Calculated properties

Calculations on Al2 Sr1 Te4 [P4/nbm] with LAK yield a calculated widest gap near the Fermi level of 1.980 eV and a calculated gap between filled and empty levels of 1.980 eV.
Calculations on a sheet of W3Mo2S10 [Cm] (1 layer) with LDA yield a calculated band gap of 1.73 eV.